When cubic perovskite SrTaO3 (Pm-3m) is calculated with r²SCAN, the mean Bader basin volume (Sr) is 16.5 Å³, the mean Bader basin volume (Ta) is 9.8 Å³ and the mean Bader basin volume (O) is 13.1 Å³.

We ran r²SCAN+rVV10 on triclinic C20H30Cl2O2P2Pt (P-1) and found that its mean Bader basin volume (Pt) is 25.1 Å³, its mean Bader basin volume (H) is 6.3 Å³, its mean Bader basin volume (C) is 10.4 Å³, its mean Bader basin volume (P) is 9.2 Å³, its mean Bader basin volume (O) is 17.0 Å³ and its mean Bader basin volume (Cl) is 30.1 Å³.

When monoclinic C10H13ClN2O4 (P2_1) is calculated with r²SCAN+rVV10, the mean Bader basin volume (C) is 9.2 Å³, the mean Bader basin volume (H) is 5.3 Å³, the mean Bader basin volume (O) is 16.4 Å³, the mean Bader basin volume (N) is 9.7 Å³ and the mean Bader basin volume (Cl) is 34.1 Å³.

When hexagonal MgIrB (magnesium iridium boride) (P-6m2) is calculated with r²SCAN, the mean Bader basin volume (Mg) is 5.9 Å³, the mean Bader basin volume (Ir) is 27.6 Å³ and the mean Bader basin volume (B) is 9.1 Å³.

We ran r²SCAN+rVV10 on C16H10N2O3 (P-1) and found that its mean Bader basin volume (C) is 9.8 Å³, its mean Bader basin volume (H) is 6.3 Å³, its mean Bader basin volume (O) is 17.2 Å³ and its mean Bader basin volume (N) is 12.4 Å³.

When La2Mg4NiCu (Amm2) is calculated with r²SCAN, the mean Bader basin volume (La) is 27.5 Å³, the mean Bader basin volume (Mg) is 13.0 Å³, the mean Bader basin volume (Ni) is 38.5 Å³ and the mean Bader basin volume (Cu) is 37.2 Å³.

We ran r²SCAN on trigonal V-Cr-Mn compound V4Cr2Mn3 (P-3m1) and found that its mean Bader basin volume (V) is 11.4 Å³, its mean Bader basin volume (Cr) is 13.5 Å³ and its mean Bader basin volume (Mn) is 14.6 Å³.

When orthorhombic Ta-W-Ru compound Ta6WRu5 (Immm) is calculated with r²SCAN, the mean Bader basin volume (Ta) is 13.6 Å³, the mean Bader basin volume (W) is 18.3 Å³ and the mean Bader basin volume (Ru) is 18.1 Å³.

We ran r²SCAN+U on Zn4Mn5Te3O18 (C2/c) and found that its mean Bader basin volume (Zn) is 10.3 Å³, its mean Bader basin volume (Mn) is 10.4 Å³, its mean Bader basin volume (Te) is 8.5 Å³ and its mean Bader basin volume (O) is 13.1 Å³.

We ran r²SCAN on GdPd2Ge2 (I4/mmm) and found that its mean Bader basin volume (Gd) is 18.0 Å³, its mean Bader basin volume (Pd) is 19.0 Å³ and its mean Bader basin volume (Ge) is 17.9 Å³.

When rock-salt HoTe (Fm-3m) is calculated with r²SCAN+rVV10, the mean Bader basin volume (Ho) is 17.9 Å³ and the mean Bader basin volume (Te) is 38.2 Å³.

When hexagonal Ba2Mg2CuP3 (barium magnesium copper phosphide) (P6_3/mmc) is calculated with r²SCAN, the mean Bader basin volume (Ba) is 26.7 Å³, the mean Bader basin volume (Mg) is 6.7 Å³, the mean Bader basin volume (Cu) is 17.8 Å³ and the mean Bader basin volume (P) is 36.9 Å³.

We ran r²SCAN+rVV10 on monoclinic Ag2In2SeS3 (C2) and found that its mean Bader basin volume (Ag) is 22.7 Å³, its mean Bader basin volume (In) is 19.4 Å³, its mean Bader basin volume (Se) is 32.1 Å³ and its mean Bader basin volume (S) is 27.9 Å³.

When tetragonal Ti-Ga-Al compound Ti4GaAl5 (P4/m) is calculated with r²SCAN, the mean Bader basin volume (Ti) is 12.5 Å³, the mean Bader basin volume (Ga) is 19.9 Å³ and the mean Bader basin volume (Al) is 17.8 Å³.

When tetragonal LaPt2Si3 (lanthanum platinum silicide) (I4/mmm) is calculated with r²SCAN, the mean Bader basin volume (La) is 19.8 Å³, the mean Bader basin volume (Pt) is 22.9 Å³ and the mean Bader basin volume (Si) is 14.9 Å³.

We ran r²SCAN on Ca2MgPd2 (C2/c) and found that its mean Bader basin volume (Ca) is 15.4 Å³, its mean Bader basin volume (Mg) is 11.8 Å³ and its mean Bader basin volume (Pd) is 35.8 Å³.